wurtzite AlN (space group No. 186), Na_Al defect, charge +2, spin 1, about C3v symmetry, nucleus: N with 4 Al at 1.86 to 1.90 Å, 2.86 Å from the atom with the most spin, mean of 6 alike / HSE (remark: the ground state is unsure; may be spin-contaminated) / principal component of A(¹⁴N) with the smallest absolute value 0.26 MHz / ¹⁴N principal hyperfine coupling constant (middle by magnitude) 0.30 MHz / largest-magnitude principal value of the ¹⁴N hyperfine tensor 4.79 MHz / part of the ¹⁴N hyperfine constant a_iso due to core-electron spin polarization -1.41 MHz
surface-fluorinated monoclinic HfO2(-111) (F areal density 18.3 nm⁻²), recoil ejection of HfF5 from the surface, kick along the outward normal to the group HfF5 as a whole with ligands that it shared with its neighbours, which has 3 Hf-O and 7 F-Hf bonds to the surface and whose Hf lies 1.78 Å below the highest atom, 1.31 nm² cell at 0 K / r²SCAN molecular dynamics (remark: not checked against measurements; may be off, as the trajectory didn't conserve energy well) / estimated residual outward kinetic energy of HfF4 after escape, for a recoil energy of 11.4 eV 0.07 eV
amorphous Ga-Zn mixed oxide with a molar Ga-to-Zn ratio of 1:2, O atom (neighbours Ga at 1.87 Å (which has 4 O), Ga at 1.91 Å (4 O), Ga at 2.01 Å (5 O), Zn at 2.37 Å (4 O); 2.94 Å from the defect) at an O vacancy (charge 0; the missing O was bonded to 1 Ga and 2 Zn; nearest metals Ga at 1.5 Å, Zn at 1.5 Å, Zn at 1.9 Å, Ga at 3.0 Å and Zn at 3.3 Å), 1 eV broadening, energy scale calibrated to ZnO's measured peak / r²SCAN with half a core hole (remark: not checked against measurements; a learned potential made the glass) / O K-edge σ_abs at peak 1 of 3 1.39 Mb / O K-edge XAS peak cross-section (peak 2 of 3) 1.09 Mb / O K-edge absorption cross section at the 3rd of 3 peaks 0.68 Mb
interstitial O in amorphous In-Ga oxide (In:Ga = 1:5), at a site where it rests at charge 0 as a peroxide ion, with O bonded to Ga at 1.87 Å, Ga at 2.12 Å, and O bonded to Ga at 1.89 Å / r²SCAN (remark: a learned potential made the glass; not checked against measurements, and a related check on crystals missed; the RPA puts such levels lower in energy; one site in one model; includes a lasting rearrangement of the glass) / (0/2−) thermodynamic transition level below the conduction band edge 1.38 eV
gaseous P(SH)2, name: bis(sulfanyl)phosphorus / G0W0@ωB97X-D3(BJ)//ωB97X-D3(BJ) (remark: not checked against measurements) / electron binding energy of occupied level 7, numbered downward from the highest with degenerate levels taken together 11.9 eV / electron binding energy of occupied level 8, numbered downward from the highest with degenerate levels taken together 12.8 eV / electron binding energy of occupied level 9, numbered downward from the highest with degenerate levels taken together 14.0 eV / electron binding energy of occupied level 10, numbered downward from the highest with degenerate levels taken together 14.9 eV / electron binding energy of occupied level 11, numbered downward from the highest with degenerate levels taken together 17.9 eV / electron binding energy of occupied level 12, numbered downward from the highest with degenerate levels taken together 18.5 eV
4H-CSi, Sc_C defect, 4H polytype, hexagonal (h) C site, charge +3, 2 unpaired electrons, Sc relaxed off the site, like an interstitial beside a vacancy, no free-carrier scattering, 1e20 defects/cm³, averaged over directions / PBEsol (partly with r²SCAN force constants) + T-matrix and Boltzmann transport (remark: the same calculation in r2SCAN missed its lab check on dopants that give free carriers; the defect's scattering is probably a little low; leaves out scattering by the defect's spin or reorientation; from a small supercell, whose images affect the defect strongly) / lattice thermal conductivity (LTC) at T = 200 K 210 W/(m·K) / lattice thermal conductivity (LTC) at T = 400 K 97.8 W/(m·K) / lattice thermal conductivity (LTC) at T = 600 K 69.1 W/(m·K)
uncovered (111) face of copper, O atom (bonded to C; O-C 1.14 Å; one of 2 alike) of intact adsorbed Co2(CO)8, coverage 1.14 per nm² / r²SCAN ΔSCF on r²SCAN+rVV10 geometries (remark: its lab check passed, but had no case like this; at best metastable, as a reacted form is lower; a charge-transfer final state, so the main line may lie higher) / O 1s binding energy (referenced to the Fermi level, calibrated to one measured line) 533.37 eV
amorphous Ga-Zn mixed oxide with a molar Ga-to-Zn ratio of 5:1, Zn atom (bonded to 4 O at 1.89 to 2.01 Å) (the higher in coupling of 2 such), defect-free, quenched sample 5 / HSE06 on r²SCAN geometries (remark: such values missed their lab check; a learned potential made the glass) / ⁶⁷Zn quadrupole coupling C_Q (eQV_zz/h) -13.1 MHz
amorphous In-Ga mixed oxide with a molar In-to-Ga ratio of 2:1, O atom (bonded to 2 In and 1 Ga; 2.37 Å from the defect) at an O vacancy (charge +2; the missing O was bonded to 4 In; nearest metals In at 1.8 Å, In at 2.3 Å, In at 2.5 Å, In at 2.8 Å and Ga at 3.5 Å) / HSE06 on r²SCAN geometries (remark: such values missed their lab check; a learned potential made the glass; includes a lasting rearrangement of the glass) / ¹⁷O quadrupolar coupling constant C_Q -5.35 MHz
gaseous GaBr3(NCMe), name: (acetonitrile)tribromogallium / binary-encounter-Bethe (BEB) theory on G0W0 levels//ωB97X-D3(BJ) (remark: not checked against measurements) / electron ionization (EI) cross-section peak energy 66 eV
(0001) face of wurtzite-structure ZnO after hydroxylation, carrying 5.6 OH bridges per nm², surface O atom (bonded to H and 2 Zn; donating an H bond to O; 0.2 Å above the adsorbate-free surface's top heavy atom; one of 2 alike) beside the adsorbed product of the step O-InMe(dmp)* + H2O → O-In(OH)(dmp)* + CH4 (earlier: InMe2(dmp) binds at O-H and loses Me as CH4; dmp = 3-dimethylaminopropyl), coverage 0.92 per nm² / r²SCAN+rVV10 (remark: the slab has an unscreened polarization field; the product may have lower forms) / O–H bond length 0.97 Å / shortest O–Zn bond 2.03 Å / max. O-Zn bond distance 2.06 Å / H-to-acceptor separation in the H bond donated to oxygen 2.25 Å
β-Si3N4(0001) with 6.0 NH2/nm² and 6.0 NH/nm², band of the Hf-N stretch of NH bonded to Hf and N (mixed with the rock of NH2 bonded to Hf and Si; one mode per cell) at the reacting site after the step N-HfCl3* + N2H4 → N-HfCl2(NHNH2)* + HCl (earlier: HfCl4 binds at N-H and loses Cl as HCl), 1.5 nm² cell / r²SCAN+rVV10 (remark: the product may have lower forms) / average length of the bonds undergoing the stretching vibration 2.138 Å / bond-parallel Cartesian force constant k∥ between the two bonded atoms 10.3 eV/Å²